Simulation summary

LDA run on Ba₄Mg₄Bi₂SbAsH₄ (space group Pm, no. 6) (remark: doubtful: it includes the strain energy of another functional's geometry) finished: formation energy = -0.8 eV atom⁻¹
SevenNet-l3i5 (machine-learned potential) run on GaAl₇Sb₇As (space group Pmm2, no. 25) finished: formation energy = -0.2 eV atom⁻¹